Q: What does HSE give for trigonal KN3 (P3121)?
A: The magnetic moment is 0.0 μB per atom.

Q: What does r²SCAN give for monoclinic NaBa2InBi4 (Cm)?
A: The magnetic moment is 0.0 μB per atom.